DFT results

compound, symmetry, case, functional, remark, result
rhodochrosite (MnCO3), R-3c, +1.5% shear strain between [0001] and [11-20], DFT-PBE, not the ground state, average nearest-neighbour interatomic distance 1.475 Å; min. Mn–1NN distance 2.195 Å; longest Mn–X distance (X = first-shell neighbor) 2.225 Å
Ge2N2O, "Cmc2_1, no. 36", -, DFT-PBEsol, doubtful, average nearest-neighbour interatomic distance 1.790 Å; mean distance d_avg of the 4 nearest atoms from the Ge site 1.816 Å
Ta3W2Cr3N4, P4mm, "+2.4% biaxial strain in the (001) plane, other dimensions held", DFT-PBE, -, average nearest-neighbour interatomic distance 2.128 Å; min. Ta–1NN distance 2.214 Å; longest Ta–X distance (X = first-shell neighbor) 2.315 Å
Cs2NaScF6, Fm-3m, on the lattice of Cs2NaMnF6, DFT-PBEsol, -, average nearest-neighbour interatomic distance 2.259 Å; mean distance d_avg of the 6 nearest atoms from the Sc site 2.021 Å
SnMgO2, -, "two-dimensional structure, uniaxial strain εxx = +1.5%, x ∥ shortest lattice vector", DFT-PBE, -, average nearest-neighbour interatomic distance 2.064 Å; thickness excluding van der Waals radii 1.465 Å; min. Sn–1NN distance 2.261 Å; longest Sn–X distance (X = first-shell neighbor) 2.266 Å; in-plane transverse strain -1.027 %
SrNiSnH, P4/nmm, "+2.4% biaxial strain in the (100) plane, other dimensions held", DFT (LDA), -, average nearest-neighbour interatomic distance 2.476 Å; min. Ni–1NN distance 2.476 Å; longest Ni–X distance (X = first-shell neighbor) 2.488 Å
Pd7Ga3, "C2/m, no. 12", "-3% (001) biaxial strain, out-of-plane dimension fixed", DFT-r2SCAN, -, average nearest-neighbour interatomic distance 2.482 Å; min. Ga–1NN distance 2.456 Å; longest Ga–X distance (X = first-shell neighbor) 2.938 Å
NbZrSi2O8, "I-4m2, no. 119", "+3.6% [001] uniaxial strain, lateral dimensions fixed", DFT-PBEsol, -, average nearest-neighbour interatomic distance 1.730 Å; min. Zr–1NN distance 2.143 Å; longest Zr–X distance (X = first-shell neighbor) 2.297 Å
CrFe3O6, "R3, no. 146", at the lattice parameters of TiFe3O6, DFT-PBE, -, average nearest-neighbour interatomic distance 1.955 Å; mean distance d_avg of the 6 nearest atoms from the Cr site 2.003 Å
InGaPAs, "R3m, no. 160", "+1% (0001) biaxial strain, out-of-plane dimension fixed", DFT-PBE, -, average nearest-neighbour interatomic distance 2.474 Å; min. Ga–1NN distance 2.391 Å; longest Ga–X distance (X = first-shell neighbor) 2.543 Å
HfTa2WC4, "R3m, no. 160", "-3% (0001) biaxial strain, out-of-plane dimension fixed", DFT-r2SCAN, -, average nearest-neighbour interatomic distance 2.181 Å; min. C–1NN distance 2.153 Å; longest C–X distance (X = first-shell neighbor) 2.233 Å
Hf2VTiSi4, "Pm, no. 6", at the lattice parameters of Hf2ZrTiSi4, DFT-PBEsol, -, average nearest-neighbour interatomic distance 2.548 Å; mean distance d_avg of the 7 nearest atoms from the V site 2.688 Å